DFT (r2SCAN) run on CaScHfPt2 (I-4m2) finished: unscreened Drude plasma energy = 3.24 eV, minimum Drude plasma frequency over polarization directions = 3.16 eV, lowest plasmon energy = 12.31 eV, fraction of incident sunlight absorbed by an opaque specimen = 51 %, luminous transmittance of a 10 nm thick film = 35 %, width of the hyperbolic region = 0.00 eV